DFT results

Compound	System	Theory	Remark	Thermodynamic energy threshold E_thr at 0 K [eV]
formation of the RuF⁺/O⁻ ion pair in electron collisions with free RuOF molecules	-	B2GP-PLYP-D3(BJ)//ωB97X-D3(BJ)	not checked against measurements; a ground state's spin is unsure; spin-contaminated	12.18
gas-phase dissociative ionization e⁻ + MgH(OEt) → Mg(OEt)⁺ + H + 2 e⁻	-	B2GP-PLYP-D3(BJ)//ωB97X-D3(BJ)	not checked against measurements	10.17
the gas-phase dissociative ionization e⁻ + AuBr2 → AuBr⁺ + Br + 2 e⁻	-	r2SCAN-D4//ωB97X-D3(BJ)	not checked against measurements	12.46
the gas-phase ion-pair formation e⁻ + GeEtCl3 → GeCl3⁻ + C2H5⁺ + e⁻	-	r2SCAN-D4//ωB97X-D3(BJ)	not checked against measurements	7.50
dissociative electron attachment to gas-phase PtI₂ yielding I⁻ and PtI	-	r2SCAN-D4//ωB97X-D3(BJ)	not checked against measurements	0.13
the gas-phase dissociative electron attachment e⁻ + RhOI → RhO + I⁻	-	ωB97M-V//ωB97X-D3(BJ)	not checked against measurements	-0.81
gas-phase ion-pair formation e⁻ + SiH(NMe2)3 → SiH(NMe2)2⁺ + NMe2⁻ + e⁻	-	B2GP-PLYP-D3(BJ)//ωB97X-D3(BJ)	not checked against measurements	8.98
gas-phase ion-pair formation e⁻ + SbH2(NEtMe) → SbH2⁻ + NEtMe⁺ (rearranged) + e⁻	-	CCSD(T)//ωB97X-D3(BJ)	not checked against measurements	5.94
gas-phase dissociative electron attachment e⁻ + SiCl2(NHtBu) → SiCl(NHtBu) + Cl⁻	-	ωB97M-V//ωB97X-D3(BJ)	not checked against measurements	-1.00
formation of the InH⁺/Br⁻ ion pair in electron collisions with free InHBr molecules	-	B2GP-PLYP-D3(BJ)//ωB97X-D3(BJ)	not checked against measurements	6.91
gas-phase dissociative electron attachment e⁻ + SbH2(iPr) → SbH2⁻ + iPr	-	ωB97M-V//ωB97X-D3(BJ)	not checked against measurements	0.78
the gas-phase dissociative ionization e⁻ + InF3(thf) → InF3⁺ + THF + 2 e⁻	thf: tetrahydrofuran	B2GP-PLYP-D3(BJ)//ωB97X-D3(BJ)	not checked against measurements	14.56
gas-phase electron-impact dissociative ionization Si(O)H₂ + e⁻ → H⁺ + Si(O)H + 2e⁻	-	r2SCAN-D4//ωB97X-D3(BJ)	not checked against measurements	16.93
the gas-phase dissociative electron attachment e⁻ + WF3(OH) → WF3 + OH⁻	-	ωB97M-V//ωB97X-D3(BJ)	not checked against measurements; a ground state's spin is unsure	2.92
dissociative electron attachment to gas-phase WO₂I₂ yielding O⁻ and WOI₂	-	PBE0-D3(BJ)//ωB97X-D3(BJ)	not checked against measurements	5.46
the gas-phase dissociative electron attachment e⁻ + TaF2Cl2 → TaFCl2 + F⁻	-	PBE0-D3(BJ)//ωB97X-D3(BJ)	not checked against measurements; a ground state's spin is unsure	2.58
gas-phase electron-impact dissociative ionization CF₃SH + e⁻ → F⁺ + CF₂SH + 2e⁻	parent molecule: trifluoromethanethiol	ωB97M-V//ωB97X-D3(BJ)	not checked against measurements	22.65
gas-phase ion-pair formation e⁻ + MoO2(OMe) → MoO(OMe)⁺ + O⁻ + e⁻	-	PBE0-D3(BJ)//ωB97X-D3(BJ)	not checked against measurements	12.46
formation of the GaI₂⁺/Cl⁻ ion pair in electron collisions with free GaClI₂ molecules	-	B2GP-PLYP-D3(BJ)//ωB97X-D3(BJ)	not checked against measurements	7.75
gas-phase dissociative electron attachment e⁻ + SnMe2(SiH3) → SnMe2 + SiH3⁻	-	B2GP-PLYP-D3(BJ)//ωB97X-D3(BJ)	not checked against measurements	0.38
gas-phase dissociative ionization e⁻ + n-C4H10 → nPr⁺ (rearranged) + CH3 + 2 e⁻	parent molecule: butane	ωB97M-V//ωB97X-D3(BJ)	-	10.86
dissociative electron attachment to gas-phase InCl₃(PH₃) yielding Cl⁻ and InCl₂(PH₃)	-	PBE0-D3(BJ)//ωB97X-D3(BJ)	not checked against measurements	0.33
formation of the SiH₂Br⁺/I⁻ ion pair in electron collisions with free SiH₂BrI molecules	-	ωB97M-V//ωB97X-D3(BJ)	not checked against measurements	7.86
the gas-phase dissociative electron attachment e⁻ + SiOFBr → SiOF⁻ + Br	-	ωB97M-V//ωB97X-D3(BJ)	not checked against measurements	0.62
gas-phase ion-pair formation e⁻ + SiH3(tBu) → SiH2(tBu)⁺ + H⁻ + e⁻	-	B2GP-PLYP-D3(BJ)//ωB97X-D3(BJ)	not checked against measurements	10.19
the gas-phase dissociative electron attachment e⁻ + AsHMe → AsH⁻ + CH3	-	PBE0-D3(BJ)//ωB97X-D3(BJ)	not checked against measurements	1.48
formation of the InH⁺/O⁻ ion pair in electron collisions with free In(O)H molecules	-	r2SCAN-D4//ωB97X-D3(BJ)	not checked against measurements	9.98
gas-phase electron-impact dissociative ionization MoCl₂(CO) + e⁻ → Cl⁺ + MoCl(CO) + 2e⁻	-	CCSD(T)//ωB97X-D3(BJ)	not checked against measurements; a ground state's spin is unsure	16.38
formation of the GaI⁺/Cl⁻ ion pair in electron collisions with free GaClI molecules	-	CCSD(T)//ωB97X-D3(BJ)	not checked against measurements	7.71
the gas-phase dissociative electron attachment e⁻ + SnMe3(GeH3) → SnMe3⁻ + GeH3	-	r2SCAN-D4//ωB97X-D3(BJ)	not checked against measurements	1.13
Cl atom elimination from TiCl(NH₂) upon gas-phase electron capture to leave the Ti(NH₂)⁻ anion	-	B2GP-PLYP-D3(BJ)//ωB97X-D3(BJ)	not checked against measurements	4.42
the gas-phase dissociative ionization e⁻ + Zr(MeCp)(OMe) → Zr(MeCp) + OCH3⁺ (rearranged) + 2 e⁻	-	ωB97M-V//ωB97X-D3(BJ)	not checked against measurements; a ground state's spin is unsure	12.36